Simulation summary

alpha-quartz-type BeF2 by DFT-PBEsol → C33 46.59 GPa, C44 28.59 GPa, isotropic Poisson ratio (VRH) 0.021, polycrystalline P-wave velocity 4.432 km/s, polycrystalline shear wave velocity 3.099 km/s, Debye temperature derived from elastic moduli 444.0 K; vs experimental value: BeF2 (amorphous): Poisson's ratio = 0.147 (298 K), Debye temperature = 390 K (low-temperature limit)